{"formula": "Mo2Re2S3Te5", "sg": "P3m1", "case": "at 2 GPa", "xc": "rVV10", "average volume per atom [Å^3/atom]": 22}
{"formula": "F5MnSc", "sg": "C2/c, monoclinic", "xc": "DFT-PBEsol", "largest local spin magnetic moment μ_spin [μ_B]": 4.230}